Computed values

compound, symmetry, system, functional, remark, result
"single Zr atom on suspended monolayer h-BN with a six-atom nanopore (one ring missing), 6 rim atoms each saturated by one H", -, -, HSE06+rVV10 on r2SCAN+rVV10 geometries, the same calculation in r2SCAN+rVV10 missed its lab check, "binding energy at the most stable site, relative to the free atom (positive = bound) 1.29 eV; energy of the transition state for crossing the sheet, with the free atom as zero -0.99 eV; energy of the lowest-energy site referenced to the adatom on the pristine sheet -0.18 eV; energy difference between the penetration transition state and an adatom on the pristine sheet, positive if the transition state is higher 0.12 eV"
the reaction TaI5(g) + 13/12 Si3H8(g) → TaSi2(s) + 5/4 SiI4(g) + 13/3 H2(g), -, -, CCSD(T) with measured sublimation enthalpies and rev-vdW-DF2's formation energy of the solid, -, heat of reaction at 298 K (ΔH) -2.42 eV
"amorphous Al2O3 slab with a coverage of 7.2 OH nm⁻², holding the O-Ru(PhEt)(Et-chd·H)* complex from addition of Ru(PhEt)(Et-chd) to O-H*", -, "reaction Ru(PhEt)(Et-chd·H)* + H2 → Ru(Et-chd·H)(H2)* + PhEt (with further changes of bonds), cell footprint 1.11 nm²", r2SCAN+rVV10, one patch of a glass that a learned potential made; the slab has a lower form, lower bound on the imaginary frequency along the reaction coordinate at the transition state 235 cm⁻¹; zero-point energy of the transition state less that of the separated reactants 0.07 eV
"PF* + * → F* + P* on Mo(110), with * a surface site", -, -, r2SCAN+rVV10//rev-vdW-DF2, the same calculation in rev-vdW-DF2 missed its lab check, barrier height from the adsorbed reactant to the transition state 0.60 eV
amorphous InGaZnO4 (cooled at 270 K/ps), -, "O atom (bonded to 2 In and 2 Zn; 3.25 Å from the defect) at interstitial H (charge -1; as H on metal; nearest metals Ga at 1.6 Å, Ga at 2.0 Å, In at 2.6 Å, Zn at 3.5 Å and Zn at 3.5 Å)", LAK on r2SCAN geometries, "such values missed their lab check; a learned potential made the glass; usually not the lowest form at this charge; the sign means little, as η is near 1", ¹⁷O quadrupolar coupling constant C_Q -3.19 MHz
amorphous phase of In-Ga-Zn-O with 1:4:1 cation stoichiometry, -, "O atom (neighbours Ga at 1.84 Å (which has 4 O), Ga at 1.89 Å (3 O), Zn at 2.14 Å (4 O), Zn at 2.24 Å (5 O); 5.15 Å from the defect) at an O vacancy holding one H (charge 0; as H on metal; the missing O was bonded to 1 In and 3 Ga; nearest metals Ga at 1.8 Å, Ga at 2.0 Å, Ga at 2.4 Å, In at 2.5 Å and Ga at 3.3 Å)", LAK on r2SCAN geometries, a learned potential made the glass; this form is never the stable one in HSE06, s-projected atomic spin population (PAW sphere) 0.004 electrons; p spin population ρp inside the atom's PAW sphere 0.055 electrons
β-Si3N4(0001) slab carrying 6.0 OH and 6.0 NH surface groups per nm², -, "bis(acetylacetonato)dioxomolybdenum adsorbed, cell footprint 1.50 nm²", r2SCAN+rVV10, not checked against measurements; the slab has a lower form, energy change on adsorption of the intact molecule (negative if bound) -1.39 eV
a-HfO2 with a surface OH coverage of 6.7 per nm², -, "reaction Si(nPr)(OMe)3 → Si(nPr)(OMe)2* + OMe* (with further changes of bonds; Si(nPr)(OMe)3 = trimethoxy(propyl)silane), surface cell area 1.19 nm², p = 10 Pa", transition-state theory on optB88-vdW//r2SCAN+rVV10, r2SCAN+rVV10 missed its lab check on sticking probabilities; a lower path may exist; one patch of a glass that a learned potential made; with estimated vibrations, base-10 logarithm of the unimolecular rate constant from the adsorbed state in s⁻¹ at 250 °C 2.5
α-cristobalite SiO2(101) with 4.9 single silanols per nm², -, "band of the Mo-C stretch of C bonded to Mo and O (the lower in wavenumber of 2 such; one mode per cell) at the reacting site after the step Mo(CO)6 → Mo(CO)5* + CO, 1.6 nm² cell", DFT (PBEsol), the product may have lower forms, ⟨d⟩ of the stretching bonds 2.026 angstrom
CoSi2, Fm-3m, "carbon in an interstitial position (C_i), displacing one Co atom from its lattice site", r2SCAN meta-GGA, -, "Ω_rel (supercell size: 192 sites) 6.1 Å^3; minimum interatomic distance between the defect atom and Co 2.07 angstrom; Q_Bader(C), defect atom -2.18 e"
"tetragonal (P42/nmc) Hf0.5Zr0.5O2 with La on 6.25% of the cation sites, Ce on 3.12% of the cation sites and compensating vacancies on 1.56% of the O sites", -, "stress-free, one quasi-random Zr15Hf14La2CeO63 cell", DFT (PBEsol), not checked against measurements, average high-frequency dielectric constant ε∞ 5.45
the reaction CH3CH(CH3)OH* → CH3CH(CH3)O* + H* on Si-terminated C54-TiSi2(111), -, -, optB88-vdW//rev-vdW-DF2, the same calculation in rev-vdW-DF2 missed its lab check, barrier height from the adsorbed reactant to the transition state 0.41 eV; ETS relative to the gas-phase reactant -0.21 eV
amorphous SiN:H network in which H makes up 20% of the atoms (Si44N62H26 cell), -, one H2O molecule, transition-state theory on r2SCAN on r2SCAN+rVV10 geometries, "not checked against measurements; the glass is a bond-switching model; may hold only below about 10^1 Pa; for the intact gas, which may also react with the glass; may be too low, as a cell with no path isn't counted; uncertain by an order of magnitude or more; a real film may be far more permeable; in some cells the gas reacts beyond the saddle", "log10 P (P in mol m⁻¹ s⁻¹ Pa⁻¹, dilute gas, 25 °C, median of 4 cells) -42.3"
Si0.5Ge0.5(100)-(2×1):H (one H per dimer atom), -, "etch step (*Ge)2(*GeH)SiF + HF(g) → (*Ge)(*GeH)SiF2 + *GeH (HF breaking the Si-Ge back bond), site: Si, initial bonds: F 1.61 Å, Ge 2.38 Å, Ge 2.39 Å, Ge 2.45 Å, bond broken: 2.39 Å, cell area: 1.22 nm²", r2SCAN+rVV10, "its k-points omit Γ, so the gap may be too wide; one random arrangement of the alloy", slab HOMO energy vs. vacuum before the reaction step -5.23 eV; vacuum-aligned LUMO level of the starting slab -3.58 eV
CHCHC adsorbed on Al-terminated RuAl(100), -, -, rev-vdW-DF2, -, net QTAIM charge on the adsorbate -2.51 e; ΔΦ upon adsorption (1 adsorbate per 1.07 nm²) 0.29 eV; maximum harmonic vibrational wavenumber of the adsorbate 2960 cm⁻¹
interstitial Zn in organosilicate glass (SiCOH) with a CH3/Si ratio of 2/3, -, "ensemble mean over amorphous models, lowest-energy site in each", r2SCAN+rVV10 on r2SCAN geometries, not checked against measurements; the glass is a bond-switching model, trap level Et − Ev (2+/+) 2.09 eV; trap level Et − Ev (+/0) 2.12 eV
monoclinic (P21/c) HfO2 with N on 6.25% of the anion sites and compensating vacancies on 3.12% of the O sites, -, "stress-free, Hf32O58N4 cell", DFT-LDA, not checked against measurements, theoretical band-gap energy (counting any defect levels) 3.2 eV
surface-bound Ru(CH2C(CH)CH2) on ruthenium (0001), -, -, r2SCAN+rVV10//rev-vdW-DF2, the same calculation in rev-vdW-DF2 missed its lab check, "formation energy with Ru(s), CH4(g) and H2(g) as reference states 4.25 eV"
the reaction SiH2I2* → SiHI2* + H* on Ru/Si-terminated CsCl-type RuSi(110), -, -, harmonic transition-state theory on r2SCAN+rVV10//rev-vdW-DF2, "the same calculation in rev-vdW-DF2 missed its lab check on barriers; the barrier may be too low, as DFT didn't follow the whole path; it probably has a faster way to split; the saddle is mainly another motion than the bond's breaking", base-10 logarithm of the forward reaction rate constant in s⁻¹ at 200 °C 9.7; base-10 logarithm of the forward reaction rate constant in s⁻¹ at 300 °C 10.1; base-10 logarithm of the forward reaction rate constant in s⁻¹ at 400 °C 10.5; base-10 logarithm of the per-site reverse rate constant in s⁻¹ at 300 °C and unit coverages 6.3; log₁₀ of the surface reaction probability per collision from the gas phase at 300 °C 0.0
clean MgO(100), -, "N atom (bonded to H and 2 C, and to Mg of the surface) of intact adsorbed HNMe2, surface coverage 0.71 nm⁻²", r2SCAN ΔSCF on r2SCAN+rVV10 geometries, -, N 1s XPS peak position on a binding-energy scale zeroed at the adsorbate-free surface's vacuum level and calibrated with one measured line 404.74 eV
gaseous SiH2(PH3), -, name: dihydrido(phosphine)silicon, binary-encounter-Bethe (BEB) theory on Hartree-Fock orbitals with an ωB97M-V threshold, not checked against measurements, total electron-impact ionization cross section at 70 eV 9.47 Å²; total electron-impact ionization cross section at 100 eV 8.65 Å²; total electron-impact ionization cross section at 200 eV 6.27 Å²; total electron-impact ionization cross section at 500 eV 3.43 Å²; total electron-impact ionization cross section at 1000 eV 2.02 Å²
p(2×2) asymmetric-dimer structure of clean Si(100), -, "PCl3 adsorbed, surface cell area 1.18 nm², p = 10 Pa", transition-state theory on optB88-vdW//r2SCAN+rVV10, not checked against measurements, "log10 of the equilibrium fractional coverage of the molecular (non-dissociated) precursor state at 250 °C, ignoring its reactions -4.3"
Ru(EtCp)2 adsorbed on bare rutile TiO2(110), -, "intact molecule, surface coverage 0.87 nm^-2", r2SCAN+rVV10, -, net atoms-in-molecules (Bader) charge on the adsorbate 0.10 e; vacuum level shift upon adsorption -0.80 eV
polar orthorhombic (Pca21) HfO2 with Se on 6.25% of the anion sites, -, fully relaxed Hf32O60Se4 supercell, r2SCAN+rVV10, -, ECN of Hf 6.4; mean interatomic distance from Hf to its bonded neighbors 2.142 angstrom; ECN of O 3.4; mean interatomic distance from O to its bonded neighbors 2.138 angstrom; ECN of Se 3.9; mean interatomic distance from Se to its bonded neighbors 2.656 angstrom
4H-SiC, -, "oxygen-on-carbon substitution (O_C), polytype 4H, site C_h, q = +2, N_def = 1E20 cm^-3, carrier scattering excluded, direction-averaged", r2SCAN + T-matrix and Boltzmann transport, this method missed its lab check on dopants that give free carriers; the defect's scattering is probably a little low, kL (T = 200 K) 426 W/(m K); kL (T = 400 K) 171 W/(m K); kL (T = 600 K) 112 W/(m K)
the reaction SiH3N(C(CH3)(NCH(CH3)2))(CH(CH3)2)* → iPr-amd* + SiH3* on Si-terminated NiSi2(111), -, "iPr-amd: N,N'-diisopropylacetamidinate", harmonic transition-state theory on optB88-vdW//rev-vdW-DF2, the same calculation in rev-vdW-DF2 missed its lab check on barriers, base-10 logarithm of the forward reaction rate constant in s⁻¹ at 200 °C 6.7; base-10 logarithm of the forward reaction rate constant in s⁻¹ at 300 °C 7.4; base-10 logarithm of the forward reaction rate constant in s⁻¹ at 400 °C 7.9; base-10 logarithm of the per-site reverse rate constant in s⁻¹ at 300 °C and unit coverages -1.4; log₁₀ of the surface reaction probability per collision from the gas phase at 300 °C -3.7
thermal ALD recipe for Al3Ti on aluminum-terminated Al3Ti(110) with the dosing order Ti(CH3CH(CH3)O)4–AlCl3–H2, -, "doses: 10 Pa for 2 s then 100 Pa for 10 s then 100 Pa for 10 s, with 5 s purges", a mean-field microkinetic model on r2SCAN+rVV10//rev-vdW-DF2 (worse than guessing on published processes), "this model missed its lab check; the model has no sink for the precursor's carbon, so any that stays limits growth; saturation is unsure, as dense layers rebuild the surface; etching, with solid Al2O3 favoured; that may be false, as this functional puts deposition too far uphill", net Al growth per cycle at 400 °C -0.67 atoms/nm²; net Ti growth per cycle at 400 °C -0.23 atoms/nm²
HfZrO4, Pc, "complex formed by a hafnium vacancy and a tungsten-on-hafnium substitution (V_Hf–W_Hf), polar orthorhombic phase, Hf and Zr in alternate (001) planes, charge -2, atom: W with 7 O at 1.77 to 2.23 Å, part of the defect", PBEsol ΔSCF on r2SCAN geometries, "such values missed their lab check, which had only other elements", W 4f XPS chemical shift vs. W on the Hf site (q = +2) -0.65 eV
"Ge(100)-(2×1) slab fully Cl-capped at the dimers, one Cl per dimer atom", -, "etch step (*Ge)2(*GeCl)GeCl + Cl(g) → (*Ge)2GeCl2 + *GeCl• (Cl• breaking the Ge-Ge dimer bond), simulation cell with a 1.28 nm² cross-section parallel to the surface", RPBE//r2SCAN+rVV10, not checked against measurements; without the halogen atom's spin-orbit coupling, reaction energy ΔEr from the isolated reactants to the product -0.96 eV
BaAu2, P6/mmm, r2SCAN-relaxed structure, LAK + Boltzmann transport with a constant relaxation time, the same calculation in r2SCAN missed its lab check on Hall coefficients for a constant mean free path, "low-field Hall coefficient R0 for H ∥ a at T = 295 K -5.30 ×10⁻¹⁰ m³/C; ordinary weak-field Hall coefficient at 295 K with the field along the c axis (negative for electron-like carriers) -0.835 ×10⁻¹⁰ m³/C; ordinary RH at 295 K (low-field limit, directional average, negative if electron-like) -3.81 ×10⁻¹⁰ m³/C"
"substrate-free ZrO2 film with a thickness of 8 cation layers, cut parallel to the (011) plane of the polar Pca21 crystal", -, "polar axis [001], coverage of 3 H2O per 38 Å² on each face, with 1 H⁺ per 38 Å² shifted from the positive face to the negative face", one-shot HSE06 on r2SCAN+rVV10 orbitals and geometries, "not checked against measurements; rough, as the bare film leaves this phase", H2O adsorption energy per cell relative to the bare film (negative = favorable) -5.846 eV
dissociative electron attachment to gas-phase GeBr2I yielding Br⁻ and GeBrI, -, -, CCSD(T)//ωB97X-D3(BJ), not checked against measurements, thermodynamic threshold (T = 0 K) -1.74 eV